Computed values

| Crystal | Space group | Case | Functional | Result |
|---|---|---|---|---|
| VNbC$_{2}$ | No. 187 | -4.5% (0001) biaxial strain, out-of-plane dimension fixed | GGA-PBE | calculated energy band gap 0.00 eV |
| NiCu$_{3}$ | No. 166 | biaxially strained by +2% in the (0001) plane | GGA-PBEsol | DOS near E$_{F}$ (about ±0.2 eV) 0.526 states/eV per atom; ⟨v$_{F}$⟩ 5.349 10⁵ m/s; E$_{strained}$ − E$_{unstrained}$ 8.662 meV per atom; ⟨σ$_{∥}$⟩ (tension positive) 6.198 GPa |